Calculated properties

| Compound | System | Functional | Remark | ΔE relative to the polar Pca2_1 film [meV per formula unit] |
|---|---|---|---|---|
| P21/c Hf$_{0.5}$Zr$_{0.5}$O$_2$ | clamped to the polar phase's (011) plane at +1% biaxial strain, in its own lowest orientation, one quasi-random Hf16Zr16O64 cell | GGA-PBEsol | not checked against measurements | 58.9 |
| tetragonal (P42/nmc) ZrO2 with N on 3.12% of the anion sites and compensating vacancies on 1.56% of the O sites | clamped to the polar phase's (001) plane at +2% biaxial strain, in its own lowest orientation, Zr32O61N2 cell | r²SCAN+rVV10 | this method missed its lab check; the tetragonal cell is distorted, and is tetragonal only on average | -11.5 |
| antipolar orthorhombic Pbca HfO$_2$ with a scandium cation fraction of 6.25% and a compensating oxygen-vacancy concentration of 1.56% of O sites | clamped to the polar phase's (111) plane at +3% biaxial strain, in its own lowest orientation, one quasi-random Hf30Sc2O63 cell | HSE06 on r²SCAN+rVV10 geometries | not checked against measurements | 13.7 |
| Sc-doped polar orthorhombic Hf$_{0.5}$Zr$_{0.5}$O$_2$ (Pca2₁) with Sc on 12.5% of cation sites and charge-compensating vacancies on 3.12% of O sites | clamped to the polar phase's (111) plane at +2% biaxial strain, in its own lowest orientation, one quasi-random Hf14Zr14Sc4O62 cell | r²SCAN+rVV10 | not checked against measurements; the polar phase is strongly distorted; the best-oriented polar phase is strongly distorted | 0.0 |
| P21/c ZrO$_2$ | clamped to the polar phase's (011) plane at -3% biaxial strain, in its own lowest orientation | GGA-PBEsol | not checked against measurements | -94.4 |
| tetragonal (P42/nmc) HfO2 with Y on 6.25% of the cation sites and compensating vacancies on 1.56% of the O sites | clamped to the polar phase's (001) plane at -2% biaxial strain, in its own lowest orientation, one quasi-random Hf30Y2O63 cell | r²SCAN+rVV10 | this method missed its lab check | 33.8 |
| Ti-substituted Pbca HfO$_2$ (antipolar orthorhombic), Ti/(all cations) = 6.25% | clamped to the polar phase's (001) plane at +1% biaxial strain, in its own lowest orientation, one quasi-random Hf30Ti2O64 cell | GGA-PBEsol | not checked against measurements | -15.5 |
| antipolar orthorhombic (Pbca) HfO2 with Sn on 6.25% of the cation sites | clamped to the polar phase's (111) plane at 0% biaxial strain, in its own lowest orientation, one quasi-random Hf30Sn2O64 cell | HSE06 on r²SCAN+rVV10 geometries | not checked against measurements | -11.8 |
| monoclinic HfO$_2$, space group P21/c, with Al on 6.25% and Ta on 6.25% of cation sites | clamped to the polar phase's (001) plane at 0% biaxial strain, in its own lowest orientation, one quasi-random Hf28Al2Ta2O64 cell | r²SCAN+rVV10 | not checked against measurements | -29.5 |
| antipolar orthorhombic (Pbca) HfO2 with Gd on 6.25% of the cation sites and compensating vacancies on 1.56% of the O sites | clamped to the polar phase's (001) plane at -2% biaxial strain, in its own lowest orientation, one quasi-random Hf30Gd2O63 cell | r²SCAN | not checked against measurements | -39.1 |
| P42/nmc tetragonal HfO$_2$, Y on 12.5% of cation sites, compensating O vacancies on 3.12% of O sites | clamped to the polar phase's (111) plane at 0% biaxial strain, in its own lowest orientation, one quasi-random Hf28Y4O62 cell | DFT-LDA | the same calculation in r2SCAN+rVV10 missed its lab check; the tetragonal cell is distorted, and is tetragonal only on average | -18.5 |
| monoclinic P21/c ZrO$_2$ with 6.25% cation-site Mg doping and 3.12% of O sites vacant for charge compensation | clamped to the polar phase's (001) plane at +2% biaxial strain, in its own lowest orientation, one quasi-random Zr30Mg2O62 cell | GGA-PBEsol | not checked against measurements | -83.5 |
| antipolar orthorhombic Pbca HfO$_2$ with a lanthanum cation fraction of 6.25% and a compensating oxygen-vacancy concentration of 1.56% of O sites | clamped to the polar phase's (111) plane at +2% biaxial strain, in its own lowest orientation, one quasi-random Hf30La2O63 cell | GGA-PBEsol | not checked against measurements | -12.8 |
| titanium-doped Hf$_{0.5}$Zr$_{0.5}$O$_2$, monoclinic P21/c polymorph, 12.5% cation-site doping | clamped to the polar phase's (001) plane at +2% biaxial strain, in its own lowest orientation, one quasi-random Hf14Zr14Ti4O64 cell | r²SCAN+rVV10 | not checked against measurements | -65.9 |
| monoclinic Hf$_{0.5}$Zr$_{0.5}$O$_2$, space group P21/c, with Y on 6.25% and Ta on 6.25% of cation sites | clamped to the polar phase's (001) plane at +2% biaxial strain, in its own lowest orientation, one quasi-random Hf14Zr14Y2Ta2O64 cell | r²SCAN+rVV10 | not checked against measurements | -63.8 |
| P42/nmc tetragonal Hf$_{0.5}$Zr$_{0.5}$O$_2$, Ba on 6.25% of cation sites, compensating O vacancies on 3.12% of O sites | clamped to the polar phase's (001) plane at 0% biaxial strain, in its own lowest orientation, one quasi-random Hf15Zr15Ba2O62 cell | r²SCAN+rVV10 | this method missed its lab check; the tetragonal cell is distorted, and is tetragonal only on average | 15.8 |
| antipolar orthorhombic Pbca ZrO$_2$ with a neodymium cation fraction of 6.25% and a compensating oxygen-vacancy concentration of 1.56% of O sites | clamped to the polar phase's (111) plane at -2% biaxial strain, in its own lowest orientation, one quasi-random Zr30Nd2O63 cell | GGA-PBEsol | not checked against measurements | -2.1 |
| Sr-doped polar orthorhombic Hf$_{0.5}$Zr$_{0.5}$O$_2$ (Pca2₁) with Sr on 3.12% of cation sites and charge-compensating vacancies on 1.56% of O sites | clamped to the polar phase's (111) plane at +1% biaxial strain, in its own lowest orientation, one quasi-random Zr16Hf15SrO63 cell | DFT-LDA | not checked against measurements | 0.0 |
| antipolar orthorhombic Pbca HfO$_2$ with an aluminum cation fraction of 12.5% and a compensating oxygen-vacancy concentration of 3.12% of O sites | clamped to the polar phase's (001) plane at +2% biaxial strain, in its own lowest orientation, one quasi-random Hf28Al4O62 cell | DFT-LDA | not checked against measurements; a more distorted form of the stress-free polar phase is lower | 7.2 |
| monoclinic (P21/c) ZrO2 with In on 6.25% of the cation sites and compensating vacancies on 1.56% of the O sites | clamped to the polar phase's (001) plane at 0% biaxial strain, in its own lowest orientation, one quasi-random Zr30In2O63 cell | r²SCAN+rVV10 | not checked against measurements | -27.7 |
| antipolar orthorhombic Pbca Hf$_{0.5}$Zr$_{0.5}$O$_2$ with a lutetium cation fraction of 6.25% and a compensating oxygen-vacancy concentration of 1.56% of O sites | clamped to the polar phase's (001) plane at +2% biaxial strain, in its own lowest orientation, one quasi-random Hf15Zr15Lu2O63 cell | GGA-PBEsol | not checked against measurements | -20.7 |
| monoclinic P21/c ZrO$_2$ with 6.25% cation-site La doping and 1.56% of O sites vacant for charge compensation | clamped to the polar phase's (001) plane at +2% biaxial strain, in its own lowest orientation, one quasi-random Zr30La2O63 cell | r²SCAN | not checked against measurements | -49.6 |
| charge-compensated Lu-doped HfO$_2$, space group Pbcn (No. 60), 6.25% cation-site doping, 1.56% of O sites vacant | clamped to the polar phase's (001) plane at -2% biaxial strain, in its own lowest orientation, one quasi-random Hf30Lu2O63 cell | HSE06 on r²SCAN+rVV10 geometries | not checked against measurements | -12.5 |
| charge-compensated In-doped HfO$_2$, space group Pbcn (No. 60), 6.25% cation-site doping, 1.56% of O sites vacant | clamped to the polar phase's (001) plane at -2% biaxial strain, in its own lowest orientation, one quasi-random Hf30In2O63 cell | HSE06 on r²SCAN+rVV10 geometries | not checked against measurements | -28.4 |
| monoclinic (P21/c) HfO2 with Sr on 6.25% of the cation sites and compensating vacancies on 3.12% of the O sites | clamped to the polar phase's (111) plane at 0% biaxial strain, in its own lowest orientation, one quasi-random Hf30Sr2O62 cell | r²SCAN | not checked against measurements; the monoclinic phase is strongly distorted | 21.7 |
| antipolar orthorhombic Pbca Hf$_{0.5}$Zr$_{0.5}$O$_2$ with a barium cation fraction of 3.12% and a compensating oxygen-vacancy concentration of 1.56% of O sites | clamped to the polar phase's (111) plane at +3% biaxial strain, in its own lowest orientation, one quasi-random Zr16Hf15BaO63 cell | HSE06 on r²SCAN+rVV10 geometries | not checked against measurements | 5.8 |
| antipolar orthorhombic (Pbca) Hf0.5Zr0.5O2 with Mg on 6.25% of the cation sites and compensating vacancies on 3.12% of the O sites | clamped to the polar phase's (001) plane at +2% biaxial strain, in its own lowest orientation, one quasi-random Hf15Zr15Mg2O62 cell | r²SCAN | not checked against measurements | -16.0 |
| polar orthorhombic (Pca21) Hf0.5Zr0.5O2 with Ca on 6.25% of the cation sites and compensating vacancies on 3.12% of the O sites | clamped to the polar phase's (001) plane at 0% biaxial strain, in its own lowest orientation, one quasi-random Hf15Zr15Ca2O62 cell | DFT-LDA | not checked against measurements | 0.0 |
| antipolar orthorhombic (Pbca) HfO2 with Ti on 12.5% of the cation sites | clamped to the polar phase's (111) plane at +2% biaxial strain, in its own lowest orientation, one quasi-random Hf28Ti4O64 cell | r²SCAN | not checked against measurements | 19.4 |
| lanthanum and tantalum co-doped tetragonal-phase ZrO$_2$ (P42/nmc), at 6.25% and 6.25% of cation sites, respectively | clamped to the polar phase's (001) plane at 0% biaxial strain, in its own lowest orientation, one quasi-random Zr28La2Ta2O64 cell | HSE06 on r²SCAN+rVV10 geometries | the same calculation in r2SCAN+rVV10 missed its lab check | 13.8 |
| monoclinic (P21/c) HfO2 with Ca on 6.25% of the cation sites and compensating vacancies on 3.12% of the O sites | clamped to the polar phase's (001) plane at +2% biaxial strain, in its own lowest orientation, one quasi-random Hf30Ca2O62 cell | HSE06 on r²SCAN+rVV10 geometries | not checked against measurements | -75.1 |
| tetragonal (P42/nmc) ZrO2 with Ga on 12.5% of the cation sites and compensating vacancies on 3.12% of the O sites | clamped to the polar phase's (111) plane at 0% biaxial strain, in its own lowest orientation, one quasi-random Zr28Ga4O62 cell | DFT-LDA | the same calculation in r2SCAN+rVV10 missed its lab check; the polar phase is strongly distorted; the tetragonal cell is distorted, and is tetragonal only on average | -41.0 |